DFT results

r2SCAN meta-GGA run on Sc5BS4 (I4/m) finished: magnitude of e²qQ/h at the S site = 2.15 MHz, highest S NQR frequency = 1.11 MHz
r2SCAN meta-GGA run on YCuSeS (P3m1) finished: elastic tensor component C11 = 132 GPa, elastic tensor component C12 = 49.9 GPa, elastic tensor component C13 = 45.2 GPa, elastic tensor component C33 = 122 GPa, elastic tensor component C44 = 25.0 GPa, elastic tensor component C14 = 8.7 GPa
r2SCAN+rVV10 run on Tl2UNpS6 (P2_1/c) finished: opposite-spin valence band edge below the VBM = 0.18 eV, CBM offset between the two spin channels = 0.09 eV
r2SCAN meta-GGA run on CuIn (P6/mmm) finished: energy width ΔE of the hyperbolic window = 0.00 eV, average interband ε₂ between 800 and 2500 nm = 40
r2SCAN meta-GGA run on CuSbS (Pnma) finished: magnitude of e²qQ/h at the Sb site = 332 MHz, highest Sb NQR frequency = 92.6 MHz, EFG tensor eigenvalue Vzz for S = 12.6 ×10²¹ V/m², EFG asymmetry parameter η at the S site = 0.10, magnitude of e²qQ/h at the S site = 21.1 MHz, highest S NQR frequency = 10.6 MHz
r2SCAN meta-GGA run on Zr3Mn8Al (P3m1) finished: plasma energy = 1.09 eV, rms Fermi velocity ⟨v_F²⟩^(1/2) = 1.05 ×10⁵ m/s, ρ0λ product = 49.8 ×10⁻¹⁶ Ω m², lowest Drude plasma frequency = 1.01 eV, largest principal plasma frequency = 1.24 eV, resistivity–mean free path product along the best axis = 41.4 ×10⁻¹⁶ Ω m²
r2SCAN meta-GGA run on Sr3GaAlGe2 (Imm2) finished: reflectance at 450 nm = 46 %, reflectance at 550 nm = 44 %, reflectance at 633 nm = 42 %, reflectance at 650 nm = 42 %
r2SCAN meta-GGA run on VCr2AlB4 (Pmmm) finished: bulk elastic modulus = 208 GPa
r2SCAN meta-GGA run on Sc4PtAu3 (Pmm2) finished: wavelength of the reflectance dip = 400 nm, R at the reflectance dip = 37 %
r2SCAN meta-GGA run on ordered Hf0.5Zr1.5Zn (P4/mmm) finished: plasma energy = 3.29 eV, rms Fermi velocity ⟨v_F²⟩^(1/2) = 3.28 ×10⁵ m/s, ρ0λ product = 16.2 ×10⁻¹⁶ Ω m², lowest Drude plasma frequency = 1.76 eV, largest principal plasma frequency = 3.83 eV, resistivity–mean free path product along the best axis = 12.4 ×10⁻¹⁶ Ω m²
r2SCAN+rVV10 run on C14H18Br4GeN2 (C2/m) finished: Ge 4p electron count per atom (filled states) = 1.5, VBM-referenced center of mass of the occupied Ge 4p partial DOS = -4.03 eV, C 2p electron count per atom (filled states) = 2.9, VBM-referenced center of mass of the occupied C 2p partial DOS = -4.88 eV, Br 4p electron count per atom (filled states) = 5.4, VBM-referenced center of mass of the occupied Br 4p partial DOS = -1.50 eV
r2SCAN meta-GGA run on Ca5Ga2N4 (Cmce) finished: logarithmic volume derivative of the magnetic moment = 0.60, incompressibility K = 74.8 GPa